First-principles data

formula	space group	functional	optical dielectric constant (real part, 633 nm)	ε″(633 nm)
ScAgGa₂	Cmcm	r2SCAN meta-GGA	2.0	23